monoclinic La6SiSb2Se3 (space group C2/m) was studied in r²SCAN+rVV10, where its formation energy from the elements equals -1.79 eV per atom.